formula, space group, system, method, remark, result
bixbyite In2O3, Ia-3, "Hg on In's site, on the In site with 6 O neighbours at a mean 2.19 Å, net spin 1 μB at charge 0 and 0 μB at charge -1", DFT (r2SCAN), "the host also self-traps holes; such barriers missed their lab check, and real ones can be far lower", Marcus barrier for hole capture in charge state -1 0.06 eV
HZO, #7, "Y replacing Zr complexed with an interstitial H atom, total magnetization (μB): 1 for q = +1, 0 for q = 0, metastable minimum for q = 0", HISS, "the same atoms are lower as another defect; the carrier changes its orbital on the way; the host also self-traps holes; such barriers missed their lab check, and real ones can be far lower", Marcus barrier for hole capture in charge state 0 0.03 eV
rutile tin dioxide, -, "C replacing O, total magnetization (μB): 1 for q = +5, 0 for q = +4, metastable minimum for q = +5", HISS, "it has rearranged away from the named sites; one charge is never the lowest (negative U); the same atoms are lower as another defect; a lower electronic state was found; an unsure charge correction; other motions may carry the capture; such barriers missed their lab check, and real ones can be far lower", "non-radiative electron-capture barrier by Marcus theory, starting from charge state +5 0.08 eV"
cubic Y2O3, Ia-3, "interstitial O, net spin 0 μB at charge +2 and 1 μB at charge +1", HISS, "the carrier changes its orbital on the way; one vibration describes it poorly; the host also self-traps holes; from an extrapolated curve; such barriers missed their lab check, and real ones can be far lower", Marcus barrier for hole capture in charge state +1 0.54 eV
4H-silicon carbide, #186, "B replacing C complexed with Mg replacing Si, h site of Si, k site of C, net magnetization 2 μB in the +1 charge state and 1 μB in the 0 charge state, +1 charge state in a metastable structure", DD-r2SCAN, "one charge is never the lowest (negative U); such barriers missed their lab check, and real ones can be far lower", Marcus barrier for hole capture in charge state 0 0.01 eV
aluminum nitride, -, "Na replacing Al, μ_tot(q = +1) = 3 μB, μ_tot(q = 0) = 2 μB", DFT (r2SCAN), "the spin is unsure; such barriers missed their lab check, and real ones can be far lower", Marcus barrier for hole capture in charge state 0 0.00 eV
alpha-aluminum oxide, #167, "F replacing O complexed with an interstitial H atom, total magnetization (μB): 0 for q = +2, 1 for q = +1, metastable minimum for q = +2", DD-r2SCAN, "one charge is never the lowest (negative U); the pair isn't bound at some charges; other motions may carry the capture; one vibration describes it poorly; from an extrapolated curve; such barriers missed their lab check, and real ones can be far lower", Marcus barrier for hole capture in charge state +1 0.22 eV
m-hafnia, -, "Si replacing Hf complexed with an interstitial H atom, μ_tot(q = 0) = 1 μB, μ_tot(q = -1) = 0 μB", hybrid DFT (HSE06), "one charge is never the lowest (negative U); one vibration describes it poorly; the host also self-traps holes; such barriers missed their lab check, and real ones can be far lower", Marcus barrier for hole capture in charge state -1 0.00 eV
zinc-blende SiGe, -, "Ag replacing Si, ordered alloy, total magnetic moment 1 μB for q = 0 and 2 μB for q = -1", hybrid DFT (HSE06), "the spin is unsure; such barriers missed their lab check, and real ones can be far lower", "non-radiative electron-capture barrier by Marcus theory, starting from charge state 0 0.75 eV"
α-quartz SiO2, P3221, "vacancy of O next to a vacancy of O, net spin 1 μB at charge +3 and 0 μB at charge +2, in a metastable form at charge +2", hybrid DFT (HSE06), "one charge is never the lowest (negative U); an unsure charge correction; one vibration describes it poorly; such barriers missed their lab check, and real ones can be far lower", "non-radiative electron-capture barrier by Marcus theory, starting from charge state +3 1.43 eV; classical hole capture barrier at charge +2 from the configuration coordinate diagram 0.00 eV; Marcus barrier for hole capture in charge state +2 0.02 eV"
diamond (carbon), -, "C self-interstitial, μ_tot(q = +1) = 1 μB, μ_tot(q = 0) = 0 μB", hybrid DFT (HSE06), "the spin is unsure; may be a broken-symmetry spin state; other motions may carry the capture; such barriers missed their lab check, and real ones can be far lower", Marcus barrier for hole capture in charge state 0 1.07 eV
β-Ga2O3, C2/m, "Zr on Ga's site next to a vacancy of Ga, on the Ga site with 4 O neighbours at a mean 1.84 Å and the Ga site with 4 O neighbours at a mean 1.84 Å, net spin 2 μB at charge 0 and 1 μB at charge -1", HISS, "it has rearranged away from the named sites; one charge is never the lowest (negative U); the host also self-traps holes; such barriers missed their lab check, and real ones can be far lower", Marcus barrier for hole capture in charge state -1 0.22 eV
germanium, -, "Si–vacancy pair, μ_tot(q = -2) = 2 μB, μ_tot(q = -3) = 1 μB", hybrid DFT (HSE06), "the spin is unsure; the pair isn't bound at some charges; other motions may carry the capture; depends on the cell's size; such barriers missed their lab check, and real ones can be far lower", Marcus barrier for hole capture in charge state -3 0.94 eV
cadmium telluride, -, "Os replacing Cd, μ_tot(q = +2) = 0 μB, μ_tot(q = +1) = 1 μB", HISS, "such barriers missed their lab check, and real ones can be far lower", "non-radiative electron-capture barrier by Marcus theory, starting from charge state +2 0.92 eV; classical hole capture barrier at charge +1 from the configuration coordinate diagram 0.01 eV; Marcus barrier for hole capture in charge state +1 0.01 eV"
gallium nitride, -, "Si replacing Ga complexed with a Ga vacancy, μ_tot(q = +1) = 1 μB, μ_tot(q = 0) = 2 μB", DD-r2SCAN, "the spin is unsure; may be a broken-symmetry spin state; the carrier's state changes on the way, so the curve is extrapolated; the carrier changes its orbital on the way; such barriers missed their lab check, and real ones can be far lower", "non-radiative electron-capture barrier by Marcus theory, starting from charge state +1 1.39 eV"
rutile titanium dioxide, -, "Ti vacancy, total magnetization (μB): 1 for q = -1, 0 for q = -2, metastable minimum for q = -2", HISS, "one charge is never the lowest (negative U); depends on the cell's size; the host also self-traps holes; such barriers missed their lab check, and real ones can be far lower", Marcus barrier for hole capture in charge state -2 0.03 eV
diamond cubic Si, Fd-3m, "Pt on Si's site next to interstitial F, net spin 0 μB at charge +1 and 1 μB at charge 0, in a metastable form at charge +1", HISS, "such barriers missed their lab check, and real ones can be far lower", "non-radiative electron-capture barrier by Marcus theory, starting from charge state +1 0.62 eV; Marcus barrier for hole capture in charge state 0 0.63 eV"
gallium phosphide, -, "P-on-Ga antisite, μ_tot(q = 0) = 0 μB, μ_tot(q = -1) = 1 μB", DD-r2SCAN, "other motions may carry the capture; such barriers missed their lab check, and real ones can be far lower", Marcus barrier for hole capture in charge state -1 2.23 eV
β-silicon nitride, #176, "O replacing N complexed with a N vacancy, 3-fold Si-coordinated N site (mean distance 1.73 Å) and 3-fold Si-coordinated N site (mean distance 1.74 Å), total magnetic moment 0 μB for q = +2 and 1 μB for q = +1, metastable configuration for q = +1", hybrid DFT (HSE06), "one charge is never the lowest (negative U); the pair isn't bound at some charges; such barriers missed their lab check, and real ones can be far lower", "non-radiative electron-capture barrier by Marcus theory, starting from charge state +2 0.84 eV; classical hole capture barrier at charge +1 from the configuration coordinate diagram 1.53 eV; Marcus barrier for hole capture in charge state +1 1.30 eV"
zircon-type hafnium silicate, -, "Sn replacing Hf, μ_tot(q = +1) = 1 μB, μ_tot(q = 0) = 0 μB", HISS, "from an extrapolated curve; such barriers missed their lab check, and real ones can be far lower", Marcus barrier for hole capture in charge state 0 0.17 eV
aluminum arsenide, -, "Cr replacing Al, μ_tot(q = 0) = 3 μB, μ_tot(q = -1) = 4 μB", DFT (r2SCAN), "such barriers missed their lab check, and real ones can be far lower", "non-radiative electron-capture barrier by Marcus theory, starting from charge state 0 0.49 eV; Marcus barrier for hole capture in charge state -1 1.11 eV"
monoclinic zirconium dioxide, #14, "Be replacing Zr, total magnetization (μB): 0 for q = 0, 1 for q = -1, metastable minimum for q = -1", HISS, "it has rearranged away from the named sites; the same atoms are lower as another defect; a lower electronic state was found; one charge is never the lowest (negative U); one vibration describes it poorly; the host also self-traps holes; from an extrapolated curve; such barriers missed their lab check, and real ones can be far lower", Marcus barrier for hole capture in charge state -1 0.15 eV
zinc-blende ZnS, #216, "Ti replacing Zn, μ_tot(q = +2) = 0 μB, μ_tot(q = +1) = 1 μB", DFT (r2SCAN), "such barriers missed their lab check, and real ones can be far lower", "non-radiative electron-capture barrier by Marcus theory, starting from charge state +2 2.01 eV; classical hole capture barrier at charge +1 from the configuration coordinate diagram 0.02 eV; Marcus barrier for hole capture in charge state +1 0.01 eV"
rhombohedral LAO, -, "vanadium replacing Al, μ_tot(q = +2) = 0 μB, μ_tot(q = +1) = 1 μB", DFT (r2SCAN), "such barriers missed their lab check, and real ones can be far lower", "non-radiative electron-capture barrier by Marcus theory, starting from charge state +2 1.43 eV; classical hole capture barrier at charge +1 from the configuration coordinate diagram 0.11 eV; Marcus barrier for hole capture in charge state +1 0.10 eV"